DFT results

- InGa2As3 in P3m1, (11-20) face, 4.1 Å slab: PBEsol EA 3.7 eV
- NaBiS2, (11-20)-cut slab, parent-cubic {110} orientation, thickness of about 8 Å, with replacement of the outermost bismuth by antimony: LAK calculated energy gap 2.2 eV
- Y2Sc3N5, (100)-cut slab, parent-cubic {211} orientation, thickness of about 10 Å, with replacement of the outermost yttrium by indium: PBEsol electronic density of states near the Fermi level (within about 0.2 eV) 0.501 states/eV per atom
- half-Heusler ScNiSb, Au_Ni, 1 out of 8: mBJ (remark: doubtful) total magnetic moment per cell 0.001 μ_B, maximum atom-resolved spin moment 0.000 μ_B